Computed values

Hf$_3$Ir [Pm$\bar{3}$n, #223] by DFT-PBE -> mass per unit volume 15.55 g/cm³, cohesive energy of the solid 7.06 eV atom⁻¹, electronic density of states at the Fermi level N(E$_F$) 1.25 per eV per atom
Fe(IO3)3 [P63] by r²SCAN+rVV10 -> mass per unit volume 5.13 g/cm³, energy above the convex hull of competing phases -34 meV atom⁻¹, cohesive energy of the solid 3.29 eV atom⁻¹; vs measured: Fe(IO3)3 (phase not stated): density 4.8 g/cm³ (293 K)